{"compound": "isolated slab with 8 metal-atom layers built from bulk P42/nmc Hf0.5Zr0.5O2 in the (101) orientation", "system": "indexed on a 3.6 × 3.6 × 5.2 Å cell, Hf and Zr in alternate planes, in-plane lattice relaxed, with areas as cut, bare", "method": "r²SCAN+rVV10", "remark": "the same calculation in HSE06 missed its lab check; the k-mesh can miss a band edge", "ionisation energy I from bulk Ev at the face with higher E_vac [eV]": 7.84, "IP (bulk VBM, lower-vacuum-level side) [eV]": 7.59}
{"compound": "unsupported 6-cation-layer HfO2 (001) slab cleaved from the monoclinic P21/c phase", "system": "with 1 H2O taken up on each face per 26 Å² cell", "method": "HSE06 on r²SCAN+rVV10 geometries", "remark": "not checked against measurements; sensitive to the arrangement of H; the k-mesh can miss a band edge", "IP (average of both sides) [eV]": 7.87, "depth of the conduction band minimum below the vacuum level, averaged over both faces [eV]": 2.08, "theoretical Eg (counting any surface states) [eV]": 5.79}
{"compound": "freestanding (011)-oriented nonpolar Pbcn ZrO2 thin film with a thickness of 3 cation layers", "system": "indexed on a 5.0 × 5.6 × 5.2 Å cell, bare", "method": "r²SCAN+rVV10", "remark": "not checked against measurements; the Pbcn crystal isn't quite a minimum; the film left that phase as it relaxed, and what it became depends on the search; the k-mesh can miss a band edge", "IP (average of both sides) [eV]": 7.62, "depth of the conduction band minimum below the vacuum level, averaged over both faces [eV]": 3.42, "theoretical Eg (counting any surface states) [eV]": 4.20}